Simulation summary

ordered Sr$_{0.5}$Ca$_{0.5}$O [R$\bar{3}$m]; revTPSS (remark: doubtful: it includes the strain energy of another functional's geometry); formation energy -2.9 eV/atom
Sc6CoNi3Zn2 [I4mm], +1.6% biaxial strain in the (001) plane, other dimensions held; MACE-MPA-0 (machine-learned potential); lowest q = 0 optical phonon frequency ν$_{opt}$ (minus sign if imaginary) 57.81 cm-1
TaRhSn [F-43m]; MS-PBEl; volume per atom 19 Å3/atom
ZnInGaSe$_{3}$Te [P1]; r²SCAN; harmonic mean of the directional hole effective masses 0.328 mₑ
CoSi [Pnma], +0.5% uniaxial strain along [010]; GGA-PBEsol; theoretical band-gap energy 0.0 eV
Au$_{2}$CdSiSeS$_{2}$Te [Cm]; r²SCAN; harmonic mean of the directional hole effective masses 0.384 mₑ; highest Gamma-point phonon wavenumber of the calculated cell 471.8 cm-1; ΔH$_{mix}$ relative to Au$_{2}$CdSiS$_{3}$Te (Cm) and Au$_{2}$CdSiSe$_{3}$Te (Cm) 1.327 meV per atom
YCuZn4 [R3m]; r²SCAN; lowest q = 0 optical phonon frequency ν$_{opt}$ (minus sign if imaginary) 74.05 cm-1
Al2SSeTe [Cm]; GGA-PBEsol (remark: doubtful: two programs disagree under PBEsol); electron effective mass m* 0.28 mₑ
Na2LiRhH6 [Fm-3m]; HISS; theoretical band-gap energy 4.8 eV
TiV$_{2}$C [Cmcm]; mBEEF; theoretical band-gap energy 0.0 eV
LiAgAl2 [P4/mmm]; GGA-PBEsol; lowest q = 0 optical phonon frequency ν$_{opt}$ (minus sign if imaginary) 140.6 cm-1
CsZnSb [P63/mmc]; r²SCAN; lowest q = 0 optical phonon frequency ν$_{opt}$ (minus sign if imaginary) 35.24 cm-1; orientation-averaged phonon thermal conductivity at room temperature 2.323 W/mK; κ$_{ph}$(300 K) perpendicular to the c axis 2.855 W/mK; directionally averaged lattice thermal conductivity at room temperature without isotope scattering 2.364 W/mK